First-principles data

[MACE-MPA-0 (machine-learned potential)] trigonal RuNiF6 in #149: atomic volume = 12.1 Å³ per atom
[r²SCAN] CrGeAl2 in I4/mmm, at 5 GPa: atomic volume = 14.2 Å³ per atom
[EAM (force field)] rhombohedral Al2Co3 in #166, +1.6% [0001] uniaxial strain: atomic volume = 14.1 Å³ per atom
[r²SCAN] tetragonal Co8Hf in #139: atomic volume = 11.8 Å³ per atom